First-principles data

Task: estimate the DFT (PBE) result for TaNbP2 (P-6).
Answer: density of states within about 0.4 eV of the Fermi level 0.389 states/eV per atom

Q: What does r2SCAN meta-GGA give for orthorhombic FeRhNiAl (Pmmm)?
A: The calculated band gap is 0.00 eV.

Task: estimate the DFT (PBE) result for cubic Ca₂PbZrO₆ (Fm3̄m) (remark: without LO-TO splitting).
Answer: highest zone-center phonon 803 cm⁻¹

Task: estimate the DFT (PBE) result for rhombohedral TiRuO₃ (R3c) (remark: doubtful: it includes the strain energy of another functional's geometry).
Answer: formation energy -1.96 eV per atom

Task: estimate the DFT-LDA result for orthorhombic FeCoNi (Imm2).
Answer: lattice constant a 2.395 Å, lattice constant b 3.481 Å, lattice constant c 7.310 Å, density 9.452 g/cm³, mean distance to the nearest neighbour 2.395 Å and shortest distance from Co to its first shell of neighbours 2.395 Å

Task: estimate the r2SCAN meta-GGA result for trigonal Fe₂VF₉ (P3̄m1).
Answer: magnetic moment 0.00 μB per atom

Q: What does DFT-LDA give for alpha-cristobalite-like CO₂?
A: The lowest optical phonon at the zone centre (negative if imaginary) is 174.2 cm⁻¹.

Task: estimate the PET-MAD-S 1.6+D3(BJ) (machine-learned potential) result for monoclinic AlCl₃ (C2/m) (+1.2% biaxial strain in the (001) plane).
Answer: energy relative to the unstrained cell 2.047 meV/atom and mean in-plane stress, positive in tension 1.205 GPa